DFT results

Crystal	Symmetry	System	Method	Remark	Result
Si-N cleavage reaction in silicon nitride wet etching by aqueous OH⁻ (model cluster SiF₃-N(SiH₃)₂)	-	2 further explicit waters, etchant at 1 mol/L, associative path	PBE0-D3(BJ)/SMD//B3LYP-D4	this method missed its lab check; no saddle was found, so a constrained structure stands in for it; in ωB97M-V/SMD it lies below a neighboring minimum, so is no barrier from that side	Gibbs free energy of the first transition state (Si-O bond formation and H transfer) relative to the separated reactants at 25 °C 35.5 kJ/mol
3C-SiC (F-43m) containing 3.0×10²¹ cm⁻³ of substitutional Ti_C (6.25% of the C sublattice)	-	periodic array of neutral dopants, at the undoped r2SCAN lattice, site symmetry 3m, no spin-orbit coupling	LAK on r2SCAN geometries	not checked against measurements; the conduction band edge is ill-defined	energy shift on doping of the lowest component of the split conduction band minimum -0.937 eV; spectral weight (split conduction band edge, lowest level) 31 %; shift with doping of the next-to-lowest level of the split conduction band minimum (CBM) 0.335 eV; spectral weight of the second-lowest sublevel of the split CBM 47 %
RuCl₂(CO)₃* on NH-precovered Ru(0001), 7.9 NH nm⁻²	-	1.02 nm² cell	r2SCAN+rVV10//rev-vdW-DF2	the same calculation in rev-vdW-DF2 missed its lab check on clean surfaces; the layer rearranges into a higher form than its reference, and a lower one may exist	adsorption energy E_ads (negative = bound) -4.05 eV
ordered Ga₀.₇₅Al₀.₂₅P	P4̄3m	substitutional Sb impurity at the Ga site (SbGa), an ordered alloy, with the pure elements as reservoirs	DFT-HSE06	not checked against measurements	defect formation enthalpy with the Fermi energy at midgap 3.05 eV; ground-state defect charge for EF − EV = Eg/2 1 e; E_form at the VBM (q = +2) 0.78 eV; E_form at the VBM (q = +1) 1.91 eV; E_form at the VBM (q = 0) 3.39 eV
aqueous SiH(OH)₂-GeH₃ + NH₂O⁻ reaction (Si–Ge cleavage, SiGe cluster model)	-	3 further explicit waters, etchant at 1 mol/L, associative path	LC-ωPBE-D3(BJ)/SMD//B3LYP-D4	this method missed its lab check; ωB97M-V's barriers for Ge and SiGe are far above those from measured etch rates	ΔG‡(25 °C, largest rise from reactants or any earlier minimum) 45.5 kJ/mol; common logarithm of the transition-state theory (TST) rate per bond per second in 1 molar etchant at 25 °C 4.8
Gd-doped m-Hf₀.₇₅Zr₀.₂₅O₂ (P21/c), 12.5 cat% Gd, with 3.12% compensating O vacancies	-	stress-free, one quasi-random Hf21Zr7Gd4O62 cell	r2SCAN+rVV10	-	crystal density 8.832 g/cm^3; ω_eff of the polar phonons 333 cm⁻¹
polar orthorhombic (Pca21) Hf0.5Zr0.5O2 with C on 1.56% of the anion sites and compensating vacancies on 1.56% of the O sites	-	stress-free, one quasi-random Hf16Zr16CO62 cell, lowest unconstrained path found for polarization reversal in 32 formula units	r2SCAN+rVV10	not checked against measurements	energy barrier for polarization reversal 30.7 meV per formula unit
PH3 adsorbed on Cu(100), with half a layer of Cl in fourfold hollows (c(2×2))	-	coverage 0.99 per nm², intact	r2SCAN+rVV10	-	smallest interatomic distance between non-bonded adsorbate P and surface Cl atoms 3.56 Å; largest Δd(P-H) on adsorption 0.001 Å